First-principles data

rVV10 run on C₂₂H₁₈B₂ in P2₁/c, No. 14, under an applied pressure of 4 GPa finished: calculated band gap = 1.70 eV
DFT-HSE06 run on CoNiCuAl2 in P3m1, at 3 GPa finished: calculated band gap = 0.00 eV